r2SCAN gives CoPt₂Cu₄ (Immm) a unit-cell parameter a of 2.697 Å, a unit-cell parameter b of 3.612 Å, a c of 18.28 Å, a crystal density of 13.11 g cm⁻³, a mean distance to the closest neighbouring atom of 2.551 Å and a shortest interatomic distance of 2.472 Å.